Simulation summary

When the removal of one surface atom as CCl4(g) on diamond(111), with one H on each top C atom, after replacing 9.1 H per nm² by Cl (0.88 nm² slab cell) is calculated with HSE06//r²SCAN+rVV10 (remark: not checked against measurements; an upper bound), the energy required for removal at the least strongly held site found, any ligands being taken from the surface is 6.05 eV. When an O atom (bonded to 3 Ga at 1.82 to 1.97 Å) in amorphous In-Ga oxide (In:Ga = 1:1) (defect-free, quenched sample 5) is calculated with LAK on r²SCAN geometries (remark: such values missed their lab check; a learned potential made the glass), the C_Q(¹⁷O) is 4.44 MHz. When the reaction N-AlMeCl* + NH2 → N-AlMe(NH2)* + Cl (ligand's substitution by a radical; following N-H* + AlMe2Cl → N-AlMeCl* + CH4; the grafted Al is bonded to one N and one NH2 of the surface) on (10-10) surface of AlN with one NH2 group on each outermost aluminum atom and one hydrogen atom on each outermost nitrogen atom (A_cell = 0.93 nm²) is calculated with RPBE//r²SCAN+rVV10 (remark: not checked against measurements), the ΔE_rxn (separated reactants → separated products) is 0.78 eV, the energy of the adsorbed products relative to the separated reactants, prior to desorption is -0.19 eV and the E_des of the gas-phase product is 0.97 eV. We ran RPBE//r²SCAN+rVV10 on the reaction O-Ga(NMe2)2* + NH3 → O-Ga(NH2)(NMe2)* + HNMe2 (co-reactant's ligand exchange; following O-H* + Ga(NMe2)3 → O-Ga(NMe2)2* + HNMe2; the grafted Ga is bonded to one O and one OH of the surface) on α-cristobalite SiO2(101) at a hydroxyl coverage of 4.9 nm⁻² (one OH per silanol Si) (A_cell = 1.63 nm²) (remark: r2SCAN+rVV10 missed its lab check on barriers; a barrierless path may exist; a higher saddle may lie on the way; the saddle covers only a later part of the step) and found that its intrinsic activation energy (adsorbed state to transition state) is 0.14 eV and its TS energy relative to isolated reactants is -0.40 eV. When the reaction Ru(Me-amd)2(CO)2* → Ru(CH3NC(CH3)NCH2)(Me-amd)(CO)2* + H* on Ru(10-15) precovered with 5.9 Si per nm² (1.69 nm² cell, Me-amd: N,N'-dimethylacetamidinate) is calculated with rev-vdW-DF2 (remark: this method missed its lab check on clean surfaces' barriers; an adsorbed state may be short-lived), the transition-state energy relative to the adsorbed reactant is 0.89 eV. When the gas-phase ion-pair formation e⁻ + VCp(OH) → VCp⁺ + OH⁻ + e⁻ is calculated with B2GP-PLYP-D3(BJ)//ωB97X-D3(BJ) (remark: not checked against measurements), the E_th (thermochemical, 0 K) is 9.33 eV. We ran r²SCAN+rVV10 on 4-atom Bi nucleus on an Ir(111) substrate (minimum-energy surface-parallel geometry) and found that its min. d(Bi–Bi), intracluster is 3.46 Å, its shortest interatomic distance to Ir in the surface is 2.66 Å, its net atomic charge summed over the cluster, Bader method is 1.89 e, its cluster-projected net spin moment, Hirshfeld scheme is 0.0 μB and its cluster adhesion energy referenced to the unrelaxed gas-phase cluster in its supported shape (positive means bound) is 13.92 eV. We ran DD-PBE0 on interstitial O in amorphous In-Ga-Zn oxide (In:Ga:Zn = 3:2:1) (Fermi level at the conduction band minimum, against ½O2) (remark: a learned potential made the glass; not checked against measurements, and a related check on crystals missed) and found that its standard deviation of the formation energy over sites, charge state -2 is 0.27 eV. When indium gallium oxide (amorphous, 3 In per 1 Ga) (defect-free) is calculated with HSE06 on r²SCAN geometries (remark: such values missed their lab check; a learned potential made the glass), the gallium-71 mean absolute C_Q (max of 8 quenched samples) is 18.9 MHz and the 1σ spread in mean magnitude of C_Q for ⁷¹Ga between 8 independently quenched samples is 1.4 MHz. We ran r²SCAN ΔSCF on an In atom (with a share of the trapped electrons; neighbours O at 2.13, 2.21, 2.28 and 2.31 Å; nearest metal Ga at 2.60 Å; 1.92 Å from the defect) at an O vacancy with one H 3.2 Å away (charge -1; as H on metal; the missing O was bonded to 2 In, 1 Ga and 1 Zn; the metals nearest to the vacant site are Ga at 1.5 Å, In at 1.9 Å, In at 2.1 Å, Ga at 3.7 Å and In at 3.8 Å) in amorphous multicomponent oxide with In, Ga and Zn cations in a mole ratio of 4:1:1 (remark: not checked against measurements; a learned potential made the glass; it may ionize in a larger cell; metals trap two of the electrons, and in HSE06 such forms are almost never as stable as charge +1; includes a lasting rearrangement of the glass; without the cell's charged background, about 0.2 eV higher per unit of positive charge) and found that its In 3d XPS binding energy shift vs. the mean over In atoms in the defect-free film is -0.15 eV. When the reaction SiH2Cl2* → SiHCl2* + H* on Si-terminated CoSi2(111) precovered with 1.8 PF3 per nm² (1.12 nm² cell) is calculated with optB88-vdW//rev-vdW-DF2 (remark: the same calculation in rev-vdW-DF2 missed its lab check on clean surfaces' barriers), the transition-state energy relative to the adsorbed reactant is 0.67 eV, the activation energy of the reverse reaction from the separately adsorbed products is 1.34 eV and the apparent activation barrier, referenced to the gas-phase reactant is 0.13 eV. When a manganese–lithium defect pair (Mn_Ga–Li_i) in wurtzite gallium mononitride (charge +1, spin 2, about C1 symmetry, nucleus: N with 1 Li at 1.93 Å, 3 Ga at 1.95 to 1.99 Å and 1 Mn at 2.13 Å, 2.13 Å from the atom with the most spin) is calculated with r²SCAN on HSE06 geometries, the ¹⁴N nuclear quadrupole coupling constant is -0.86 MHz and the integrated spin magnetization in the atom's Voronoi volume is 0.071 electrons. When hydrolytic cleavage of the silicon–oxygen bond of the SiO2 model compound Si(OSiH3)(OH)2-OSiH3 by H2O in an aqueous medium (in neat water with 6 additional explicit waters, associative route) is calculated with LC-ωPBE-D3(BJ)/SMD//B3LYP-D4 (remark: this method missed its lab check), the overall free-energy barrier ΔG‡ (25 °C, largest climb from the reactants or any earlier minimum) is 74.3 kJ mol⁻¹ and the log10 of the reaction rate per bond in 1/s from the Eyring equation for pure water at 25 °C is -0.2. When vanadium replacing magnesium in rocksalt magnesium monoxide (total spin moment of 2 μB in the +1 charge state and 3 μB in the 0 charge state) is calculated with HISS (remark: such values missed their lab check), the E_rel (q = +1, from the q = 0 geometry) is 1.36 eV, the Huang–Rhys factor S for relaxation in charge state +1 from the geometry of charge state 0 is 16, the ħω_eff, charge state q = +1, along the +1/0 configuration coordinate is 81 meV, the E_rel (q = 0, from the q = +1 geometry) is 1.38 eV, the Huang–Rhys factor S for relaxation in charge state 0 from the geometry of charge state +1 is 17 and the ħω_eff, charge state q = 0, along the +1/0 configuration coordinate is 80 meV. We ran HISS on a missing lanthanum atom in rhombohedral perovskite lanthanum aluminum oxide (total spin moment of 1 μB in the -2 charge state and 0 μB in the -3 charge state) (remark: this method missed its lab check) and found that its (2-/3-) thermodynamic transition level above the valence band edge is 1.27 eV and its (2-/3-) thermodynamic transition level below the conduction band edge is 4.89 eV. When the adsorbed product of the step SiMe3(NMe2) → SiMe3* + NMe2* on half-monolayer (2×1) phase of O in triply coordinated sites on W(110) (adsorbed at a surface density of 0.88 × 10¹⁴ per cm²) is calculated with r²SCAN on r²SCAN+rVV10 geometries (remark: the product may have lower forms), the work function after adsorption is 3.88 eV. We ran r²SCAN-D4/SMD//B3LYP-D4 on the GeF3-NH2 + H2O2 reaction (aq, Ge–N cleavage, O–O retained, cluster model of oxidized Ge nitride surface) (plus 3 explicit H2O, etchant conc. 1 M, proceeding associatively) (remark: this method missed its lab check) and found that its ΔG(separated reactants → adduct Int4) at 25 °C is -81.3 kJ mol⁻¹, its G_rel(TS5), separated-reactant reference, Ge–N cleavage and H transfer, 25 °C is -3.8 kJ mol⁻¹ and its ΔG(separated reactants → product complex) at 25 °C is -78.0 kJ mol⁻¹. When the band of the Si-O stretch of O bonded to two Al and Si (mixed with the bend of OH bonded to two Al; skeletal bend at Si bonded to three C and O; one mode per cell) at the reacting site before the step O-SiMe3* + AlMe3 → O-AlMe2* + SiMe4 (earlier: SiMe3(NMe2) binds at O-H and loses NMe2 as HNMe2) on hydroxylated α-Al2O3(0001), with 15.3 bridging OH per nm² (1.4 nm² cell) is calculated with PBEsol (remark: not checked against measurements), the infrared band strength per cell for out-of-plane polarisation is 95 km/mol. We ran HSE06 on a near-interface O vacancy in polar-face SiO2/4H-SiC interface model 3 (0.6 Å into the amorphous SiO2 from interface 2, the C face, (000-1), of 4H-SiC against SiO2, at a site bonded to 1 C + 1 Si) (remark: one site in one model; this method missed its lab check) and found that its Fermi contact term of the C-13 hyperfine interaction on the highest-spin-density atom, charge state +1 is 93.1 MHz. When a freestanding (110) thin film (t = 0.65 nm) of tetragonal Ru2Al3 in I4/mmm (3-atomic-layer-thick film) is calculated with RPBE on rescaled r²SCAN geometries (remark: not checked against measurements), the excess energy with respect to bulk at 0 K is 0.489 eV/atom and the excess energy per unit nominal surface area at 0 K is 1.85 J m⁻². When the etch step (*Si)(*SiH)2Si• + NF3(g) → (*Si)(*SiH)2SiF + NF2(g) (the dangling bond taking F from NF3) on Si(110), with one H on each top Si atom (1.25 nm² cell) is calculated with transition-state theory on HSE06-D3(BJ)//r²SCAN+rVV10 (remark: this method missed its lab check on barriers; semilocal DFT tends to lower or remove radicals' barriers), the log10 of the reaction rate per free site in s⁻¹ from the gas phase at 1 Torr and 25 °C is 0.0, the log10 of the reaction rate per free site in s⁻¹ from the gas phase at 1 Torr and 250 °C is 1.4, the log10 of the reaction rate per free site in s⁻¹ from the gas phase at 1 Torr and 600 °C is 2.4 and the log10 of the elementary-step rate constant in s⁻¹ from the adsorbed state at T = 25 °C is 9.1. When missing oxygen atom in amorphous In-Ga oxide with an In-to-Ga atomic ratio of 1:2 (mean over samples) is calculated with HISS (remark: a learned potential made the glass; not checked against measurements), the (+2/0) charge transition level below the conduction band minimum, between the most stable site of each charge state is 0.10 eV. When the aqueous cleavage of the Zr-O bond of Zr(OH)3-OZr(OH)3 (a cluster model of ZrO2) by water (6 further explicit waters, in pure water, hydrolysis) is calculated with ωB97M-V/SMD//B3LYP-D4 (remark: this method missed its lab check; the metal has fewer neighbors than in many solids, so may react far more easily than its film; the metal may hold too few waters; ωB97M-V's barriers on metals are below measured ones; forms with a further bridge, which can be much lower, were left out), the overall free-energy barrier ΔG‡ (25 °C, largest climb from the reactants or any earlier minimum) is 46.2 kJ mol⁻¹ and the log10 of the reaction rate per bond in 1/s from the Eyring equation for pure water at 25 °C is 4.7. When an O atom (bonded to 3 Zn; 3.19 Å from the defect) at an O vacancy with one H 2.2 Å away (charge -1; as H on metal; the missing O was bonded to 4 Zn; the metals nearest to the vacant site are Zn at 1.6 Å, Zn at 1.6 Å, Zn at 1.9 Å, Zn at 2.3 Å and Zn at 3.4 Å) in indium zinc oxide (amorphous, 1 In per 5 Zn) is calculated with LAK on r²SCAN geometries (remark: such values missed their lab check; a learned potential made the glass; it may ionize in a larger cell; metals trap two of the electrons, and in HSE06 such forms are almost never as stable as charge +1), the C_Q(¹⁷O) is 4.43 MHz.